Calculated properties

In2Ga2SSe3, sheet, +4.8% biaxial strain in its plane | r2SCAN (remark: doubtful) | conduction band minimum below the vacuum level: 4.92 eV
GeSnSSe3, two-dimensional structure, keeping the TiSnSSe3 lattice | HSE06 (remark: doubtful) | valence band maximum below the vacuum level: 6.28 eV
Y2Re4SiGeC2 [No. 38], biaxially strained by -1.6% in the (001) plane | PBEsol | cell length a: 7.198 Å | unit-cell parameter b: 3.873 Å | c-axis lattice parameter: 10.98 Å | ρ: 11.36 g cm⁻³ | nearest-neighbor distance averaged over all atoms: 2.190 Å | distance from germanium to the closest atom in its first coordination shell: 2.488 Å
TaSbO5 [No. 1], P1 atomic arrangement with 67% mixed pairs | r2SCAN | relative energy vs. Pm ordering: -13.16 meV per atom
TaVS5 (tantalum vanadium sulfide) [No. 107], at 2 GPa | PBE | average DOS within approximately ±0.2 eV of the Fermi level: 0.548 states/eV per atom
TaNbN2 (tantalum niobium nitride) [No. 123] | optB88-vdW | atomic volume: 10.9 Å³/atom
HfTi2Fe [P4/mmm] | PET-OMat-S (machine-learned potential) | enthalpy of formation: -0.13 eV atom⁻¹
ZrSnSe4 (zirconium tin selenide), two-dimensional structure | PBE | cell length a: 3.783 Å | unit-cell parameter b: 6.780 Å | nearest-neighbor distance averaged over all atoms: 2.717 Å | thickness between the outermost atoms: 3.205 Å | distance from selenium to the closest atom in its first coordination shell: 2.705 Å | d_max from Se to its first coordination shell: 2.809 Å
intermetallic TiMn2 [No. 194], biaxially strained by +2.4% in the (0001) plane | MACE-MPA-0 (machine-learned potential) | strain energy Es: 11.98 meV per atom | direction-averaged in-plane stress σip (positive for tension): 6.094 GPa
InS (indium sulfide), two-dimensional structure, uniaxially strained in-plane by -0.75%, normal to a shortest lattice vector | LDA | CBM effective mass: 0.23 m₀
Rb2FeCoF6 (rubidium iron cobalt fluoride) [No. 225] | PBE+U | cell length a: 8.429 Å
InGa2As3 (indium gallium arsenide) [No. 156] | r2SCAN | atomic volume: 24.6 Å³/atom
LiAgC12 (lithium silver carbide) [No. 191] | PBE | atomic volume: 13.2 Å³/atom
intermetallic Ti2W2RuCu3 [No. 107] | MACE-MPA-0 (machine-learned potential) | enthalpy of formation: 0.01 eV atom⁻¹
MoW3S8 (molybdenum tungsten sulfide) [No. 44], (010)-plane biaxial strain: -3%, cell clamped out of plane | LDA (remark: doubtful) | CBM effective mass: 0.40 m₀
Ru2GeSi [No. 4], under uniaxial strain of -1.5% in the [010] direction | PBE | d_max from Ru to its first coordination shell: 2.981 Å | average strain perpendicular to the loading direction: 0.562 %